{"formula": "GaAs (gallium arsenide)", "case": "Sn-vacancy pair (Sn_Ga–V_Ga), charge 0, spin 1, about Cs symmetry, nucleus: As with 4 Ga at 2.45 to 2.48 Å, 4.1 Å from the atom with the most spin, mean of 2 alike", "xc": "DFT-HSE06", "remark": "probably depends on the cell's size", "arsenic-75 quadrupolar coupling constant CQ [MHz]": 16.1, "η": 0.57, "N↑ − N↓ in the atom's Voronoi cell [electrons]": 0.047, "net s-electron spin within the atom's projector augmented-wave sphere [electrons]": 0.001, "p-orbital spin population in the atom's PAW sphere [electrons]": 0.028}